Computed values

Crystal, Symmetry, Case, Functional, Lowest optical phonon at the zone centre (negative if imaginary) [cm⁻¹]
orthorhombic Ca2ZnO3, #71, -, rigid-ion Morse (force field), -146.5
cubic Au2CuSn, #225, -, DFT-PBEsol, 81.14
tetragonal Mo6SnSi, #123, -, DFT-PBEsol, 37.78
orthorhombic Na2H11PO8, #31, "+3% uniaxial strain along [100], other dimensions held", PET-OMat-S+D3(BJ) (machine-learned potential), 71.42